First-principles data

Crystal  Symmetry  System  Theory  Remark  Result
orthorhombic Cu$_2$GaInS$_2$Se$_2$  #42  under uniaxial strain of -1.5% in the [010] direction  DFT (PBEsol)  -  min. optical phonon freq. at Γ (imag. as negative) 57.52 cm-1
monoclinic Ba$_2$Bi$_2$O$_2$S$_2$Te  #12  -  DFT (PBEsol)  -  formation energy per atom -1.50 eV per atom
rhombohedral Al$_3$GaP$_2$Sb$_2$  #160  applied [11$\bar{2}$0]–[1$\bar{1}$00] shear of +2.4%  DFT (PBEsol)  without LO-TO splitting  highest Γ-point phonon frequency 425 cm-1
rhombohedral Mo$_2$S$_3$Se$_3$Ti  #146  -  rVV10  -  density of states within about 0.2 eV of the Fermi energy 0.513 states/eV per atom